First-principles data

Formula  Space group  Case  Theory  Solution energy of Ir [eV]  E_sol(Ir) at the solubility limit [eV]  Volume change per Ir solute atom [Å3]
Co6GeB2  Immm, orthorhombic  dilute solid solution of iridium  DFT (r2SCAN)  -0.08  0.47  5.2
Ti4ZrN  C2/c, monoclinic  dilute solid solution of iridium  DFT (r2SCAN)  -1.50  1.23  -10.4